First-principles data

- polar orthorhombic (Pca21) HfO2 with Al on 6.25% of the cation sites and compensating vacancies on 1.56% of the O sites, (001) film at 0% biaxial strain, one quasi-random Hf30Al2O63 cell, single domain, axis 1 the long one and 3 along the polarization as counted from fluorite: r2SCAN+rVV10 (remark: not checked against measurements) substrate-clamped piezoelectric constant d33,f in the out-of-plane direction -3.88 pm/V
- wurtzite Al₀.₆₇Sc₀.₃₃N containing 16.7 at.% boron relative to total cations, (0001) film, -1% biaxial strain, one Al₂₄Sc₁₆B₈N₄₈ SQS, single-domain: GGA-PBEsol (remark: the same calculation in r2SCAN+rVV10 missed its lab check) substrate-clamped piezoelectric constant d33,f in the out-of-plane direction 11.26 pm/V
- polar orthorhombic (Pca21) Hf0.5Zr0.5O2 with Ga on 6.25% of the cation sites and compensating vacancies on 1.56% of the O sites, (001) film at -3% biaxial strain, one quasi-random Hf15Zr15Ga2O63 cell, single domain, axis 1 the long one and 3 along the polarization as counted from fluorite: GGA-PBEsol (remark: not checked against measurements; functionals disagree widely) substrate-clamped piezoelectric constant d33,f in the out-of-plane direction 0.31 pm/V
- wz-AlN:Mg,Hf with 25% Mg and 25% Hf as percentages of all cation sites, stress-free, Al₂₄Mg₁₂Hf₁₂N₄₈ SQS supercell, one configuration, monodomain: DFT-LDA (remark: the same calculation in r2SCAN+rVV10 missed its lab check) piezoelectric strain coefficient d33,f of a laterally clamped film, along c 26.90 pm/V
- HfO₂:Si (Pca2₁, Si on 6.25% of cation sites), film orientation (111), biaxial strain +1%, alloy model: one Hf₃₀Si₂O₆₄ SQS, domain state: single, tensor axes: 1 = long axis, 3 = P direction from the fluorite reference: DFT-LDA (remark: not checked against measurements) substrate-clamped piezoelectric constant d33,f in the out-of-plane direction -0.64 pm/V
- wurtzite AlN with Zn on 8.33% of the cation sites and Ti on 8.33% of the cation sites, (0001) film at +2% biaxial strain, one quasi-random Al40Zn4Ti4N48 cell, single domain: r²SCAN (remark: the same calculation in r2SCAN+rVV10 missed its lab check) substrate-clamped piezoelectric constant d33,f in the out-of-plane direction 7.88 pm/V
- wurtzite Al₀.₆₇Sc₀.₃₃N containing 16.7 at.% lanthanum relative to total cations, (0001) film, -2% biaxial strain, one Al₂₄Sc₁₆La₈N₄₈ SQS, single-domain: GGA-PBEsol (remark: the same calculation in r2SCAN+rVV10 missed its lab check) substrate-clamped piezoelectric constant d33,f in the out-of-plane direction 10.99 pm/V
- Hf₀.₅Zr₀.₅O₂:Gd (Pca2₁, 6.25% cation-site substitution, 1.56% of O sites vacant for charge balance), film orientation (111), biaxial strain +1%, alloy model: one Hf₁₅Zr₁₅Gd₂O₆₃ SQS, domain state: single, tensor axes: 1 = long axis, 3 = P direction from the fluorite reference: DFT-LDA (remark: not checked against measurements) substrate-clamped piezoelectric constant d33,f in the out-of-plane direction -0.88 pm/V
- ZrO₂:Gd (Pca2₁, 12.5% cation-site substitution, 3.12% of O sites vacant for charge balance), film orientation (111), biaxial strain 0%, alloy model: one Zr₂₈Gd₄O₆₂ SQS, domain state: single, tensor axes: 1 = long axis, 3 = P direction from the fluorite reference: GGA-PBEsol (remark: not checked against measurements; a more distorted form of the stress-free polar phase is lower; functionals disagree widely) substrate-clamped piezoelectric constant d33,f in the out-of-plane direction -0.30 pm/V
- polar orthorhombic (Pca21) HfO2 with Sc on 6.25% of the cation sites and compensating vacancies on 1.56% of the O sites, (001) film at +1% biaxial strain, one quasi-random Hf30Sc2O63 cell, single domain, axis 1 the long one and 3 along the polarization as counted from fluorite: GGA-PBEsol (remark: not checked against measurements) substrate-clamped piezoelectric constant d33,f in the out-of-plane direction -4.05 pm/V
- Hf₀.₅Zr₀.₅O₂:Sr (Pca2₁, 3.12% cation-site substitution, 1.56% of O sites vacant for charge balance), film orientation (001), biaxial strain -3%, alloy model: one Zr₁₆Hf₁₅SrO₆₃ SQS, domain state: single, tensor axes: 1 = long axis, 3 = P direction from the fluorite reference: r²SCAN (remark: not checked against measurements; functionals disagree widely) substrate-clamped piezoelectric constant d33,f in the out-of-plane direction -1.07 pm/V
- wurtzite Al₀.₇₅Sc₀.₂₅N with silicon substituted on 6.25% of cation sites and a compensating cation-vacancy concentration of 2.08% of cation sites, (0001) film, +3% biaxial strain, one Al₃₂Sc₁₂Si₃N₄₈ SQS, single-domain: r2SCAN+rVV10 (remark: this method missed its lab check; functionals disagree widely) substrate-clamped piezoelectric constant d33,f in the out-of-plane direction 21.03 pm/V
- wurtzite Al₀.₇₅Sc₀.₂₅N containing 16.7 at.% yttrium relative to total cations, (0001) film, +1% biaxial strain, one Al₂₈Sc₁₂Y₈N₄₈ SQS, single-domain: r²SCAN (remark: the same calculation in r2SCAN+rVV10 missed its lab check) substrate-clamped piezoelectric constant d33,f in the out-of-plane direction 14.96 pm/V
- HfO₂:Mg (Pca2₁, 3.12% cation-site substitution, 1.56% of O sites vacant for charge balance), film orientation (111), biaxial strain 0%, alloy model: one Hf₃₁MgO₆₃ SQS, domain state: single, tensor axes: 1 = long axis, 3 = P direction from the fluorite reference: r2SCAN+rVV10 (remark: not checked against measurements) substrate-clamped piezoelectric constant d33,f in the out-of-plane direction -1.56 pm/V
- wurtzite GaN containing 16.7 at.% lutetium relative to total cations, (0001) film, -1% biaxial strain, one Ga₄₀Lu₈N₄₈ SQS, single-domain: r²SCAN (remark: the same calculation in r2SCAN+rVV10 missed its lab check) substrate-clamped piezoelectric constant d33,f in the out-of-plane direction 3.07 pm/V
- ZrO₂:Ba (Pca2₁, 3.12% cation-site substitution, 1.56% of O sites vacant for charge balance), film orientation (001), biaxial strain -3%, alloy model: one Zr₃₁BaO₆₃ SQS, domain state: single, tensor axes: 1 = long axis, 3 = P direction from the fluorite reference: DFT-LDA (remark: not checked against measurements; functionals disagree widely) substrate-clamped piezoelectric constant d33,f in the out-of-plane direction -2.80 pm/V
- wurtzite GaN with Mg on 16.7% of the cation sites and Hf on 16.7% of the cation sites, (0001) film at +2% biaxial strain, one quasi-random Ga32Mg8Hf8N48 cell, single domain: DFT-LDA (remark: the same calculation in r2SCAN+rVV10 missed its lab check) substrate-clamped piezoelectric constant d33,f in the out-of-plane direction 12.15 pm/V
- ZrO₂:Mg (Pca2₁, 3.12% cation-site substitution, 1.56% of O sites vacant for charge balance), film orientation (111), biaxial strain -2%, alloy model: one Zr₃₁MgO₆₃ SQS, domain state: single, tensor axes: 1 = long axis, 3 = P direction from the fluorite reference: GGA-PBEsol (remark: not checked against measurements) substrate-clamped piezoelectric constant d33,f in the out-of-plane direction -3.66 pm/V
- wurtzite Al0.67Sc0.33N with Ga on 8.33% of the cation sites, (0001) film at +1% biaxial strain, one quasi-random Al28Sc16Ga4N48 cell, single domain: r2SCAN+rVV10 (remark: this method missed its lab check) substrate-clamped piezoelectric constant d33,f in the out-of-plane direction 15.13 pm/V
- wurtzite AlN with Sc on 33.3% of the cation sites, (0001) film at +2% biaxial strain, one quasi-random Al32Sc16N48 cell, single domain: r2SCAN+rVV10 (remark: not checked against measurements) substrate-clamped piezoelectric constant d33,f in the out-of-plane direction 20.30 pm/V
- wurtzite GaN containing 41.7 at.% scandium relative to total cations, (0001) film, +3% biaxial strain, one Ga₂₈Sc₂₀N₄₈ SQS, single-domain: r2SCAN+rVV10 (remark: this method missed its lab check) substrate-clamped piezoelectric constant d33,f in the out-of-plane direction 24.22 pm/V
- wurtzite AlN with Mg on 16.7% of the cation sites and Si on 16.7% of the cation sites, (0001) film at +3% biaxial strain, one quasi-random Al32Mg8Si8N48 cell, single domain: DFT-LDA (remark: the same calculation in r2SCAN+rVV10 missed its lab check) substrate-clamped piezoelectric constant d33,f in the out-of-plane direction 9.21 pm/V
- wurtzite Al₀.₆₇Sc₀.₃₃N containing 8.33 at.% yttrium relative to total cations, (0001) film, -3% biaxial strain, one Al₂₈Sc₁₆Y₄N₄₈ SQS, single-domain: r²SCAN (remark: the same calculation in r2SCAN+rVV10 missed its lab check) substrate-clamped piezoelectric constant d33,f in the out-of-plane direction 6.42 pm/V
- HfO₂:Ba (Pca2₁, 3.12% cation-site substitution, 1.56% of O sites vacant for charge balance), film orientation (001), biaxial strain 0%, alloy model: one Hf₃₁BaO₆₃ SQS, domain state: single, tensor axes: 1 = long axis, 3 = P direction from the fluorite reference: r2SCAN+rVV10 (remark: not checked against measurements) substrate-clamped piezoelectric constant d33,f in the out-of-plane direction -3.71 pm/V
- Pca21-phase ZrO₂ doped with 6.25% Gd and 3.12% Ti (cation-site basis) and containing 1.56% compensating O vacancies (O-site basis), cell and ions relaxed to zero stress, single Zr₂₉Gd₂TiO₆₃ SQS cell, single-domain state, 1 along the long axis, 3 along P measured from the fluorite phase: r²SCAN (remark: not checked against measurements) piezoelectric strain coefficient d33,f of a laterally clamped film, along c -5.36 pm/V
- Hf₀.₅Zr₀.₅O₂:Y (Pca2₁, 12.5% cation-site substitution, 3.12% of O sites vacant for charge balance), film orientation (111), biaxial strain +2%, alloy model: one Hf₁₄Zr₁₄Y₄O₆₂ SQS, domain state: single, tensor axes: 1 = long axis, 3 = P direction from the fluorite reference: GGA-PBEsol (remark: not checked against measurements; the polar phase is strongly distorted) substrate-clamped piezoelectric constant d33,f in the out-of-plane direction 4.10 pm/V
- Hf₀.₅Zr₀.₅O₂:Sr (Pca2₁, 6.25% cation-site substitution, 3.12% of O sites vacant for charge balance), film orientation (001), biaxial strain -2%, alloy model: one Hf₁₅Zr₁₅Sr₂O₆₂ SQS, domain state: single, tensor axes: 1 = long axis, 3 = P direction from the fluorite reference: r2SCAN+rVV10 (remark: not checked against measurements; functionals disagree widely) substrate-clamped piezoelectric constant d33,f in the out-of-plane direction -2.90 pm/V
- Hf₀.₅Zr₀.₅O₂:Sc (Pca2₁, 12.5% cation-site substitution, 3.12% of O sites vacant for charge balance), film orientation (111), biaxial strain 0%, alloy model: one Hf₁₄Zr₁₄Sc₄O₆₂ SQS, domain state: single, tensor axes: 1 = long axis, 3 = P direction from the fluorite reference: r²SCAN (remark: not checked against measurements; functionals disagree widely) substrate-clamped piezoelectric constant d33,f in the out-of-plane direction 0.76 pm/V
- polar orthorhombic (Pca21) ZrO2 with Ga on 6.25% of the cation sites and compensating vacancies on 1.56% of the O sites, (111) film at +2% biaxial strain, one quasi-random Zr30Ga2O63 cell, single domain, axis 1 the long one and 3 along the polarization as counted from fluorite: r²SCAN (remark: not checked against measurements; the polar phase is strongly distorted) substrate-clamped piezoelectric constant d33,f in the out-of-plane direction 3.33 pm/V
- wurtzite ZnO containing 25 at.% cadmium relative to total cations, (0001) film, +1% biaxial strain, one Zn₃₆Cd₁₂O₄₈ SQS, single-domain: DFT-LDA (remark: the same calculation in r2SCAN+rVV10 missed its lab check; the gap is narrow, which makes responses unsure) substrate-clamped piezoelectric constant d33,f in the out-of-plane direction 8.77 pm/V
- ZrO₂:Ba (Pca2₁, 6.25% cation-site substitution, 3.12% of O sites vacant for charge balance), film orientation (001), biaxial strain -2%, alloy model: one Zr₃₀Ba₂O₆₂ SQS, domain state: single, tensor axes: 1 = long axis, 3 = P direction from the fluorite reference: DFT-LDA (remark: not checked against measurements; functionals disagree widely) substrate-clamped piezoelectric constant d33,f in the out-of-plane direction -4.37 pm/V
- wurtzite AlN with Lu on 33.3% of the cation sites, (0001) film at -2% biaxial strain, one quasi-random Al32Lu16N48 cell, single domain: r2SCAN+rVV10 (remark: this method missed its lab check) substrate-clamped piezoelectric constant d33,f in the out-of-plane direction 5.88 pm/V